{"compound": "the gas-phase ligand exchange Pt(CH3)2(cod) + Si2H6 → PtH(CH3)(cod) + CH3SiH2SiH3", "system": "cod: 1,5-cyclooctadiene", "method": "transition-state theory with Eckart tunneling on ωB97M-V//ωB97X-D3(BJ)", "remark": "not checked against measurements; part of the path wasn't followed, so the barrier may be higher", "log10(k_∞/k_coll) at 100 °C": -13.9, "log10(k_∞/k_coll) at 200 °C": -12.3, "log10(k_∞/k_coll) at 300 °C": -11.3, "log10(k_∞/k_coll) at 400 °C": -10.5}
{"compound": "clean Si(001)-2×1 with one Ge atom just underneath the site", "system": "reaction Si2H6(g) → Si2H5* + H* (dissociative adsorption) at the two atoms of one dimer (bare Si and bare Si), 2.36 nm² surface cell", "method": "transition-state theory on r2SCAN+rVV10", "remark": "this method missed its lab check on barriers", "base-10 logarithm of the per-site rate (s⁻¹, per free site) of barrier crossing from the gas at 1 Torr and 400 °C": 4.2, "base-10 logarithm of the per-site rate (s⁻¹, per free site) of barrier crossing from the gas at 1 Torr and 600 °C": 3.5, "base-10 logarithm of the per-site rate (s⁻¹, per free site) of barrier crossing from the gas at 1 Torr and 800 °C": 3.1, "base-10 logarithm of the per-site rate (s⁻¹, per free site) of barrier crossing from the gas at 1 Torr and 1000 °C": 2.9, "base-10 logarithm of the rate constant (s⁻¹) at 400 °C, with the adsorbed state as the initial state": 10.5, "base-10 logarithm of the rate constant (s⁻¹) at 600 °C, with the adsorbed state as the initial state": 10.7}
{"compound": "S–Ru pair (neutral atoms, isolated)", "system": "lowest state identified, atoms colliding head-on, vs. initial relative kinetic energy", "method": "scalar-relativistic LDA", "remark": "not checked against measurements", "classical turning point at 1 eV [Å]": 1.536, "classical turning point at 3 eV [Å]": 1.491, "classical turning point at 10 eV [Å]": 1.382, "classical turning point at 30 eV [Å]": 1.220, "classical turning point at 100 eV [Å]": 0.995, "classical turning point at 300 eV [Å]": 0.781}
{"compound": "a-Si₃N₄ surface bearing 4.3 NH₂ groups and 4.3 NH groups per nm²", "system": "reaction [C5HF6O2]* + MoO2Cl2 → Cl* + [C5HF6O2]MoO2Cl at a full inhibitor layer of hexafluoroacetylacetone (enol) (bound by Hhfac + NH2* → C5HO2F6* + NH3; 1.7 per nm²), 1.16 nm² supercell", "method": "HSE06-D3(BJ)//r2SCAN+rVV10", "remark": "not checked against measurements; its edge-sharing tetrahedra may be unusually reactive; one patch of a glass that a learned potential made; the slab has a lower form", "ΔE‡ relative to the separated reactants [eV]": 1.43, "surface reaction barrier starting from the adsorbed state [eV]": 1.88, "ΔE, separated reactants → adsorbed products [eV]": -0.08, "reaction energy from the separated reactants to the separated products [eV]": 0.50}
{"compound": "interstitial H near the interface of amorphous Al2O3 on amorphous SiO2", "system": "0.3 Å into the amorphous SiO2 from interface 2, bonded to 1 O at charge +1, bonded to 1 Al at charge -1", "method": "DFT-HSE06", "remark": "one site in one model; a lower state of another sort isn't counted; the H stays a proton, with its electrons on the stack's own atoms; its depth differs with its charge; this method missed its lab check", "U_eff = E(q+1) + E(q−1) − 2E(q) at q = 0 [eV]": -2.73}
{"compound": "perovskite phase of BaTiO₃", "system": "(111) film, 0% epitaxial strain, Cm phase", "method": "HSE06 on r2SCAN+rVV10 geometries", "remark": "not checked against measurements; functionals give different space groups", "computed band gap [eV]": 3.83}
{"compound": "overlayer of C atoms on TiSi(210) (Si termination, b < c < a)", "system": "surface cell area 0.97 nm²", "method": "r2SCAN+rVV10//rev-vdW-DF2", "remark": "not checked against measurements; the surface itself rearranges; at best metastable in rev-vdW-DF2", "E_f per adsorbate at 10.3 nm⁻² (average, referenced to CH₄(g) and H₂(g)) [eV]": 2.38}
{"compound": "the reaction CCC* → C2* + C* on Co/Si-terminated CoSi(100)", "method": "harmonic transition-state theory on rev-vdW-DF2", "remark": "this method missed its lab check on barriers", "log10 k_fwd (s⁻¹) at 200 °C": -0.1, "log10 k_fwd (s⁻¹) at 300 °C": 2.2, "log10 k_fwd (s⁻¹) at 400 °C": 3.8}
{"compound": "non-crystalline In₂O₃", "system": "O atom (bonded to 3 In; to 4 In without the defect; 3.14 Å from the defect) at an O vacancy (charge +2; the missing O was bonded to 3 In; nearest metals In at 2.1 Å, In at 2.1 Å, In at 2.3 Å, In at 3.5 Å and In at 3.6 Å)", "method": "DFT-r2SCAN", "remark": "such values missed their lab check; a learned potential made the glass; includes a lasting rearrangement of the glass", "¹⁷O quadrupolar coupling constant C_Q [MHz]": 3.41, "asymmetry parameter of the nuclear quadrupole interaction": 0.54}
{"compound": "RuO₄* dissociation to RuO₃* + O* on H/Ru(0001) with 7.9 H atoms/nm²", "system": "surface cell area 1.02 nm²", "method": "harmonic transition-state theory on optB88-vdW//rev-vdW-DF2", "remark": "the same calculation in rev-vdW-DF2 missed its lab check on clean surfaces' barriers; an adsorbed state may be short-lived; it may split as it lands; no saddle, as the path falls straight to the products; may be too fast, as any rise to the separated fragments isn't counted", "log10 k_fwd (s⁻¹) at 200 °C": 13.0, "log10 k_fwd (s⁻¹) at 300 °C": 13.1, "log10 k_fwd (s⁻¹) at 400 °C": 13.1}
{"compound": "bare W(110)", "system": "reaction C4H12NSi* + H2 → C4H13NSi + H* at a full inhibitor layer of bis(dimethylamino)dimethylsilane (bound by SiMe2(NMe2)2 → SiC4H12N* + C2H6N*; 1.3 per nm²), 1.48 nm² cell", "method": "optB88-vdW//r2SCAN+rVV10", "remark": "r2SCAN+rVV10 missed its lab check on layers' densities and losses", "reaction energy from the separated reactants to the separated products [eV]": 1.45}
{"compound": "amorphous ternary oxide containing gallium and zinc in a mole ratio of 2 to 1", "system": "O atom (bonded to 2 Ga and 1 Zn; 3.86 Å from the defect) at interstitial H (charge +1; as a hydroxyl; nearest metals Zn at 2.3 Å, Ga at 2.4 Å, Zn at 2.6 Å, Zn at 2.8 Å and Ga at 3.1 Å)", "method": "DFT-r2SCAN", "remark": "such values missed their lab check; a learned potential made the glass", "¹⁷O quadrupolar coupling constant C_Q [MHz]": 4.64, "asymmetry parameter of the nuclear quadrupole interaction": 0.60}
{"compound": "Nb₃B₄", "space_group": "Immm", "method": "RPBE//rev-vdW-DF2", "remark": "not checked against measurements", "harmonic formation enthalpy at 298 K [eV per atom]": -0.797}
{"compound": "HF adsorbed on bare Si(111), with adatoms and rest atoms (2×2)", "system": "coverage 0.65 per nm², reacted: split into F (on Si) and H (on Si), 1 F-H bond opened", "method": "RPBE-D3//r2SCAN+rVV10", "remark": "the same calculation in r2SCAN+rVV10 missed its lab check; other products may be lower", "adsorption energy with surface reaction, referenced to the gas-phase molecule (exothermic negative) [eV]": -2.26}
{"compound": "wurtzite cadmium selenide", "system": "Ti_Cd center, atoms exchanged with reservoirs of the pure elements", "method": "r2SCAN+rVV10 with HSE06 band edges", "remark": "not checked against measurements", "defect formation energy E^f for a mid-gap Fermi level [eV]": -0.87, "lowest-formation-energy charge state at midgap [e]": 1}
{"compound": "indium nitride", "system": "Hᵢ center, defects of charge +1 at 1×10²⁰ cm⁻³, no scattering by free electrons or holes, mean over crystal directions", "method": "HSE06 (partly with r2SCAN force constants) + T-matrix and Boltzmann transport", "remark": "the same calculation in r2SCAN missed its lab check on dopants that give free carriers; the defect's scattering is probably a little low; from a small supercell, whose images affect the defect strongly; rough, as an atom is too loosely held to be harmonic", "lattice thermal conductivity at 300 K with defect scattering from force-constant changes only (defect mass neglected) [W/m-K]": 68.8}
{"compound": "single Fe adatom on a free-standing pristine 1H-WSe₂ monolayer", "method": "r2SCAN+rVV10", "remark": "this method missed its lab check", "maximum binding energy over all sites, relative to the free atom (positive = bound) [eV]": 1.29, "energy change on moving one Fe atom from the bulk to its most stable site [eV]": 3.60}
{"compound": "magnesium oxide", "system": "Ti_Mg center, atoms exchanged with reservoirs of the pure elements", "method": "DFT-HSE06", "remark": "a hybrid suits this metal reservoir poorly; not checked against measurements", "defect formation energy E^f for a mid-gap Fermi level [eV]": -0.41, "lowest-formation-energy charge state at midgap [e]": 1, "formation energy in the +2 charge state with the Fermi level at the valence band maximum [eV]": -6.74, "formation energy in the +1 charge state with the Fermi level at the valence band maximum [eV]": -3.68, "formation energy in the 0 charge state with the Fermi level at the valence band maximum [eV]": 1.25}
{"compound": "carbon-doped oxide (SiCOH) with one CH3 for every three Si (amorphous Si₃₀C₁₀O₅₅H₃₀ model)", "system": "reaction Si-O + NH3 → Si-NH2 + H-O of one molecule with one Si-O bond, breaking one 1.62 Å bond, chosen for its low saddle-point energy, between an attacked Si with 4 O ligands and a leaving O linking 2 Si at an angle of 122°", "method": "r2SCAN+rVV10", "remark": "this method missed its lab check on reaction energies; the glass is a bond-switching model", "product-state energy with the free molecule plus empty glass as the zero of energy (negative = more stable) [eV]": 0.18}
{"compound": "N at the coincidence interface of Ru(0001) with N-terminated WC-type TaN(0001)", "system": "1 solute per 1.01 nm², 16:13 surface unit cell match, twist angle 13.9°, TaN strain 2.2% and 2.2%", "method": "DFT-r2SCAN", "remark": "this method missed its lab check; an idealized interface, with no sites tried inside the TaN; the fracture surfaces are metastable", "ΔW_sep per solute atom (Rice-Wang), solute on the Ru fracture surface, negative for embrittlement [eV]": -2.31, "solute-induced change in work of separation, with the solute on the Ru side after fracture [J/m²]": -0.37}
{"compound": "amorphous oxide with a metal composition of In:Ga:Zn = 1:1:4", "system": "Zn atom (neighbours O at 1.92, 1.97, 1.99 and 2.03 Å; H at 2.02 Å; nearest metal Zn at 2.94 Å; 2.02 Å from the defect) at interstitial H (charge 0; as H on metal; nearest metals Zn at 1.8 Å, Zn at 2.0 Å, In at 2.4 Å, Zn at 2.6 Å and In at 3.0 Å)", "method": "DFT-r2SCAN", "remark": "a learned potential made the glass; the structure isn't a minimum in HSE06; this form is never the stable one in HSE06", "s-channel spin population in the atom's projector augmented-wave sphere [electrons]": -0.005, "p component of the local spin magnetization in the PAW sphere [electrons]": -0.003, "net spin of d character in the atom's projector augmented-wave sphere [electrons]": 0.038}
{"compound": "amorphous ternary oxide containing indium and gallium in a mole ratio of 1 to 2", "system": "In atom (neighbours O at 2.10, 2.13, 2.15, 2.15 and 2.23 Å; nearest metal Ga at 3.18 Å; 3.82 Å from the defect) at an O vacancy holding one H (charge 0; as H on metal; the missing O was bonded to 3 In and 1 Ga; nearest metals Ga at 1.8 Å, In at 2.2 Å, In at 2.4 Å, In at 2.8 Å and Ga at 3.0 Å)", "method": "HSE06 on r2SCAN geometries", "remark": "not checked against measurements; a learned potential made the glass; this method's Ga and In couplings were 30 to 70% too small in two measured radicals; the isotropic part lacks core polarization; this form is never the stable one in HSE06", "¹¹⁵In isotropic hyperfine coupling constant [MHz]": 77.0, "smallest-magnitude principal value of the ¹¹⁵In hyperfine tensor [MHz]": 74.0, "principal value of A(¹¹⁵In) with the second-largest magnitude [MHz]": 75.0, "¹¹⁵In hyperfine interaction along the principal axis of strongest coupling [MHz]": 82.0}
{"compound": "SiF* + H* → HF* + Si* step on the Si-terminated (112) facet of tetragonal MoSi₂", "method": "harmonic transition-state theory on rev-vdW-DF2", "remark": "this method missed its lab check on barriers; the surface itself rearranges", "lg(k_f/s⁻¹) at 200 °C, site-normalised, unit coverages": -7.9, "lg(k_f/s⁻¹) at 300 °C, site-normalised, unit coverages": -4.2, "lg(k_f/s⁻¹) at 400 °C, site-normalised, unit coverages": -1.6}
{"compound": "gas-phase reaction Si(NSi2H6)(OMe)3 → Si(OMe)3 + NSi2H6", "system": "NSi2H6: disilylamido", "method": "a collision-limit estimate on PBE0-D3(BJ)", "remark": "not checked against measurements", "upper limit of log10 k∞ (k∞ in s⁻¹) at 200 °C": -34.1, "upper limit of log10 k∞ (k∞ in s⁻¹) at 300 °C": -24.6, "upper limit of log10 k∞ (k∞ in s⁻¹) at 400 °C": -18.0}
{"compound": "NbP", "space_group": "I41md", "system": "slip by [100] on (010), between atomic planes 1.67 Å apart", "method": "DFT-r2SCAN", "remark": "not checked against measurements", "unstable stacking energy, atoms relaxed only perpendicular to the fault plane [mJ/m²]": 2510, "fractional slip displacement at the energy maximum, relaxed only along the plane normal": 0.5, "ideal shear strength (atoms relaxed only normal to the slip plane) [GPa]": 26.06}
{"compound": "pristine (100) face of TiN", "system": "ordered monolayer of the carboxylic acid C9H18O2 (R-COOH → RCOO* + ½ H2, R = octyl)", "method": "optB88-vdW on rev-vdW-DF2 geometries", "remark": "not checked against measurements; a small difference, which magnifies errors", "ΔE_rxn per additional molecule for a coverage change from 3.20 to 3.74 nm⁻² (exothermic if negative) [eV]": -4.2, "ΔE_rxn per additional molecule for a coverage change from 3.74 to 4.48 nm⁻² (exothermic if negative) [eV]": -3.5}
{"compound": "the reaction NH3* → NH2* + H* on Mo(110) precovered with 5.3 Cl per nm²", "system": "1.12 nm² cell", "method": "r2SCAN+rVV10//rev-vdW-DF2", "remark": "not checked against measurements", "surface reaction energy ΔE, each adsorbate in its own cell [eV]": -0.62}
{"compound": "amorphous ternary oxide containing gallium and zinc in a mole ratio of 5 to 1", "system": "Ga atom (bonded to 5 O; 3.84 Å from the defect) at interstitial H (charge +1; as a hydroxyl; nearest metals Ga at 2.5 Å, Ga at 2.5 Å, Zn at 2.5 Å, Zn at 2.5 Å and Ga at 2.6 Å)", "method": "LAK on r2SCAN geometries", "remark": "such values missed their lab check; a learned potential made the glass; includes a lasting rearrangement of the glass", "⁷¹Ga quadrupole coupling C_Q (eQV_zz/h) [MHz]": 20.4}
{"compound": "aqueous-phase oxidation of Si(GeH₃)₂(OH)-GeH₃ (a cluster representing SiGe) at the Si-Ge bond by the HO₂⁻ ion", "system": "stepwise oxidation mechanism, 3 additional explicit waters, etchant concentration 1 mol/L", "method": "ωB97M-V/SMD//B3LYP-D4", "remark": "this method missed its lab check; ωB97M-V's barriers for Ge and SiGe are far above those from measured etch rates", "contribution of the gas-phase electronic energy to Δ‡G at T = 25 °C [kJ/mol]": 20.5, "continuum solvation contribution to ΔG‡ at 25 °C [kJ/mol]": 10.4, "contribution of the zero-point energy change to the free energy of activation at 25 °C [kJ/mol]": 0.3, "thermal enthalpy term ΔH‡_therm of the Gibbs energy of activation at 25 °C [kJ/mol]": -2.6, "entropy term (-TΔS) of the free energy barrier at 25 °C [kJ/mol]": 8.3}
{"compound": "amorphous HfO2 between TaN(001) electrodes with 4.8 more O per nm²", "system": "N atom (bonded to 2 Ta at 1.98 to 2.04 Å and 1 Hf at 2.08 Å; 1.2 Å from the defect's centre; 1.5 Å into the amorphous HfO2 from the electrode's outer plane) at an O vacancy (2.0 Å into the amorphous HfO2 from the electrode's outer plane) in a stack", "method": "PBEsol ΔSCF on r2SCAN geometries", "remark": "atoms' shifts narrowly missed their lab check; one small model of the interface; the stack has a lower, rebuilt form; includes a wider rearrangement of the stack; atoms move off their sites; a lower structure may be missing", "N 1s core-level shift relative to the same atom in the defect-free structure [eV]": -1.24, "initial-state contribution to the N 1s core-level shift relative to the same atom without the defect [eV]": -1.35, "contribution of final-state screening to the nitrogen 1s XPS shift compared with the same atom without the defect [eV]": 0.11}
{"compound": "the reaction Si(CH3)2(N(C(CH3)(NCH(CH3)2))(CH(CH3)2))* → iPr-amd* + Si(CH3)2* on Cu(111)", "system": "iPr-amd: N,N'-diisopropylacetamidinate", "method": "harmonic transition-state theory on optB88-vdW//rev-vdW-DF2", "remark": "the same calculation in rev-vdW-DF2 missed its lab check on barriers", "log10 k_fwd (s⁻¹) at 200 °C": 5.7, "log10 k_fwd (s⁻¹) at 300 °C": 7.0, "log10 k_fwd (s⁻¹) at 400 °C": 7.8, "log10 k_b (s⁻¹ per site, unit coverages) at 300 °C": 8.0}
{"compound": "the third transition state in the aqueous cleavage of the Si-N bond of Si(OH)3-NH2 (a cluster model of silicon nitride) by F⁻", "system": "4 further explicit waters, etchant at 1 mol/L, associative path; at this point: H transfer", "method": "ωB97M-V/SMD//B3LYP-D4", "WBI(Si–N_leaving)": 0.39, "charge of the central Si in Knizia's intrinsic atomic orbital scheme [e]": 1.89, "leaving-nitrogen IAO charge [e]": -0.77}